First-principles data

rev-vdW-DF2//r2SCAN+rVV10 gives a neutral In atom on Si's site in Si(001)-(2×1):H (simulation box cross-sectional area: 2.36 nm2) (remark: r2SCAN+rVV10 missed its lab check) a segregation energy from the ninth atomic layer to the sixth atomic layer (negative if favourable) of -0.03 eV and a segregation energy from the ninth atomic layer to the top atomic layer, with that site's H gone to the gas as ½ H2 (negative if favourable) of -0.66 eV.